Simulation summary

formula; space group; case; theory; remark; result
Ti2AlC; P6_3/mmc, hexagonal; vacancy-assisted Sn migration, on Al's site, paired with a vacancy of Al; optB86b-vdW on r2SCAN geometries; "not checked against measurements; activation energies built on it missed their lab check"; "migration barrier (within the (001) plane) 0.82 eV; top of the highest hop in which the guest moves (above the lowest guest-vacancy pair) 0.76 eV"
W; Pm-3n, cubic; Ni_i diffusion; RPBE on r2SCAN geometries; "not checked against measurements; activation energies built on it missed their lab check"; migration barrier (in all three dimensions) 0.59 eV
Ni2Al3; P-3m1, trigonal; vacancy-assisted Ge migration, on Al's site, paired with a vacancy of Al; PBEsol on r2SCAN geometries; "not checked against measurements; a lower resting form in this method isn't counted; an upper bound; activation energies built on it missed their lab check"; "migration barrier (within the (001) plane) 0.74 eV; upper bound on the migration barrier (in all three dimensions) 1.10 eV; top of the highest hop in which the guest moves (above the lowest guest-vacancy pair) 0.66 eV"
diffusion of the interstitial H along the Σ9 (221)[1-10] symmetric tilt grain boundary in fluorite CoSi2; -; -; DFT-r2SCAN; not checked against measurements; "migration barrier (along [1-10]) 0.65 eV; migration barrier (along [11-4]) 0.89 eV; migration barrier in the easiest direction minus the bulk's 0.45 eV; migration barrier in the easiest direction minus the bulk's, plus the segregation energy -0.25 eV"
ZrSi2; Cmcm, orthorhombic; vacancy-assisted Pd migration, on Zr's site, paired with a vacancy of Zr, axes c < a < b; RPBE on r2SCAN geometries; "not checked against measurements; activation energies built on it missed their lab check"; "migration barrier (along [100]) 3.29 eV; upper bound on the migration barrier (within the (010) plane) 3.56 eV; top of the highest hop in which the guest moves (above the lowest guest-vacancy pair) 3.29 eV"
rutile GeO2; P42/mnm; Cl migration by the vacancy mechanism, path: the lowest for long-range travel, on O's site, paired with a vacancy of O, charge +1; DFT-PBEsol; not checked against measurements; "migration barrier 3.65 eV; migration volume (positive if pressure raises the barrier) 17.6 Å³; slope of the migration barrier with tensile biaxial strain in the (001) plane -291 meV/%; slope of the migration barrier with tensile strain under uniaxial stress along [100] (minimum over orientations) -106 meV/%; slope of the migration barrier with tensile strain under uniaxial stress along [100] (maximum over orientations) -38 meV/%"
C-type Sc2O3; -; Be_i diffusion, path: the lowest for long-range travel, charge +2; DFT-PBEsol; not checked against measurements; "migration barrier 1.49 eV; migration volume (positive if pressure raises the barrier) -5.4 Å³; slope of the migration barrier with tensile biaxial strain in the (001) plane (minimum over orientations) -2 meV/%; slope of the migration barrier with tensile biaxial strain in the (001) plane (maximum over orientations) 109 meV/%; slope of the migration barrier with tensile strain under uniaxial stress along [110] (minimum over orientations) -7 meV/%; slope of the migration barrier with tensile strain under uniaxial stress along [110] (maximum over orientations) 89 meV/%"
diffusion of the interstitial B along the (211) twin boundary in C11b WSi2; -; -; RPBE; "not checked against measurements; some host atoms leave their sites in the lowest form"; "migration barrier (along [1-20]) 1.03 eV; migration barrier (along [21-5]) 1.03 eV; migration barrier in the easiest direction minus the bulk's -0.36 eV; migration barrier in the easiest direction minus the bulk's, plus the segregation energy -2.00 eV"